transition-state theory on ωB97M-V//PBE0-D3(BJ) run on gas-phase reaction Mg(Me-amd)2 + H2O → Mg(OH)(Me-amd) + HMe-amd, Me-amd: N,N'-dimethylacetamidinato (remark: not checked against measurements; the saddle lies below the separated products; the reactants first form a complex; the barrier from the reactants' complex may be much higher) finished: log10 of the rate per molecule in s⁻¹ under 100 Pa of the co-reactant (200 °C) = 4.7, log10 of the rate per molecule in s⁻¹ under 100 Pa of the co-reactant (300 °C) = 5.7, log10 of the rate per molecule in s⁻¹ under 100 Pa of the co-reactant (400 °C) = 5.7